First-principles data

Ba2SnTe3 [P-3m1, no. 164] by PET-OMat-S (machine-learned potential) → bulk elastic modulus 31 GPa
Zr3Si5 [P-62m, no. 189] by DFT-PBEsol → bulk elastic modulus 133 GPa